{"compound": "SnHfS2Se2", "space_group": "P3m1", "method": "PBEsol", "remark": "doubtful: it includes the strain energy of another functional's geometry", "formation energy per atom [eV atom⁻¹]": -0.93}
{"compound": "TiCaO2Cl2", "space_group": "Pmm2", "method": "vdW-DF-cx", "formation energy per atom [eV atom⁻¹]": -2.74}
{"compound": "GaAuCl4", "space_group": "C2/m", "method": "LDA", "remark": "doubtful: it includes the strain energy of another functional's geometry", "formation energy per atom [eV atom⁻¹]": -0.76}
{"compound": "FeYO3", "space_group": "Pm-3m", "method": "PBE", "formation energy per atom [eV atom⁻¹]": -2.19}
{"compound": "MgB2C2", "space_group": "Pnnm", "method": "PBEsol", "formation energy per atom [eV atom⁻¹]": -0.15}
{"compound": "D03 SnNi3", "method": "revPBE", "formation energy per atom [eV atom⁻¹]": -0.13, "experiment": "SnNi3 (LT, P63/mmc): formation enthalpy -93.8 kJ/mol (298 K)"}
{"compound": "Ag2SiF6", "space_group": "Fm-3m", "method": "PBE", "remark": "doubtful: it includes the strain energy of another functional's geometry", "formation energy per atom [eV atom⁻¹]": -2.22}
{"compound": "TaLuO4", "space_group": "P-4m2", "method": "PBE", "remark": "doubtful", "formation energy per atom [eV atom⁻¹]": -3.01}
{"compound": "W3MoSe8", "space_group": "P63/mmc", "method": "optB88-vdW", "remark": "doubtful: it includes the strain energy of another functional's geometry", "formation energy per atom [eV atom⁻¹]": -0.50}
{"compound": "ZrHfCN", "space_group": "P3m1", "method": "PET-OMAD-S (machine-learned potential)", "formation energy per atom [eV atom⁻¹]": -1.34}
{"compound": "V2NiS4", "space_group": "C2/m", "method": "PET-OMat-S (machine-learned potential)", "formation energy per atom [eV atom⁻¹]": -0.82}
{"compound": "MnCdTe2", "space_group": "C2/m", "method": "LDA", "remark": "doubtful: it includes the strain energy of another functional's geometry", "formation energy per atom [eV atom⁻¹]": -0.07}
{"compound": "SnZnSSe", "space_group": "P3m1", "method": "LDA", "formation energy per atom [eV atom⁻¹]": -0.49}
{"compound": "MgCu2-type SrAl2", "space_group": "Fd-3m", "method": "MACE-MPA-0 (machine-learned potential)", "formation energy per atom [eV atom⁻¹]": -0.26}
{"compound": "CuAl", "space_group": "P-6m2", "method": "BLYP", "formation energy per atom [eV atom⁻¹]": -0.13, "experiment": "CuAl (C2/m): formation enthalpy -9.8 kcal/mol (298 K)"}
{"compound": "PtPdSi", "space_group": "P-62m", "method": "r2SCAN", "formation energy per atom [eV atom⁻¹]": -0.74}